layered hexagonal (held flat) AlN with Zr on 6.25% of the cation sites and compensating vacancies on 2.08% of the cation sites, clamped to the wurtzite phase's (0001) plane at 0% biaxial strain, one quasi-random Al44Zr3N48 cell by r2SCAN+rVV10 → effective coordination number of aluminum 3.6, mean Al bond length 1.837 Å, effective coordination number of zirconium 4.2, mean Zr bond length 2.026 Å, effective coordination number of nitrogen 3.5, mean N bond length 1.845 Å
(Be, Sn)-codoped AlN in the rocksalt structure (12.5% and 12.5% of cation sites, respectively), fully relaxed, single Al$_{36}$Be$_{6}$Sn$_{6}$N$_{48}$ SQS by r2SCAN+rVV10 → effective coordination number of aluminum 5.8, mean Al bond length 2.030 Å, effective coordination number of tin 5.9, mean Sn bond length 2.125 Å, effective coordination number of beryllium 3.0, mean Be bond length 1.738 Å
Y-substituted AlN in the layered hexagonal phase, kept flat, with Y at 33.3% cation-site occupancy, wz (0001) in-plane lattice, ε$_{∥}$ = 0%, 1 SQS, Al$_{32}$Y$_{16}$N$_{48}$ by r2SCAN+rVV10 → effective coordination number of aluminum 3.4, mean Al bond length 1.859 Å, effective coordination number of yttrium 4.2, mean Y bond length 2.194 Å, effective coordination number of nitrogen 2.9, mean N bond length 1.900 Å
ZrO$_{2}$:Al (Pca2₁, 12.5% cation-site substitution, 3.12% of O sites vacant for charge balance), ε$_{xx}$ = ε$_{yy}$ = +2% referred to the polar phase's (111) plane, this phase's own lowest-energy orientation, one SQS realization, Zr$_{28}$Al$_{4}$O$_{62}$ by r2SCAN+rVV10 (remark: the best-oriented polar phase is strongly distorted) → effective coordination number of aluminum 5.0, mean Al bond length 1.889 Å, effective coordination number of zirconium 6.2, mean Zr bond length 2.133 Å, effective coordination number of oxygen 3.0, mean O bond length 2.093 Å